crystal, symmetry, case, method, remark, electron affinity [eV], experimental value
MgO, -, "(001) surface, film thickness 12.5 Å", PBEsol, -, 1.23, MgO (Fm-3m): electron affinity = 1.2 eV
anatase-type ZrO2, -, "(110) surface, film thickness 4.2 Å", HSE06@PBE, -, 1.71, ZrO2 (phase not stated): electron affinity = 2.4 eV
matlockite (PbFCl), P4/nmm, "(100) surface, 4.1 Å film", PBE, -, 3.61, -
WSeTe, -, "neutral point defect Te_Se in a sheet, supercell size: 36 atoms", HSE06, doubtful, 3.72, -
HgMgSeTe, R3m, "(11-20) surface, 11.2 Å film", r2SCAN+D4, -, 4.09, -
ZrHfSeS3, -, nanosheet, BLYP, -, 5.00, -
B3NP2, "Imm2, no. 44", "(100) surface, film thickness 9.0 Å", PBEsol, -, 4.66, -
Sb4Se3S3, -, sheet, PBEsol, doubtful, 4.77, -